First-principles data

According to PBEsol ΔSCF on r2SCAN+rVV10 geometries, a surface Hf atom (bonded to 5 O, and to O of the adsorbate; 0.8 Å below the adsorbate-free surface's top heavy atom) beside intact adsorbed N2O on bare monoclinic HfO2(001) (coverage 0.95 per nm²) (remark: its lab check passed, but had no case like this; the surface is metastable, as it has a lower form; its calibration, in a metal, may not carry over; less sure for a transition metal in a compound) has a BE(Hf 4f7/2) relative to E_vac of the surface prior to adsorption (single-line experimental calibration) of 21.84 eV.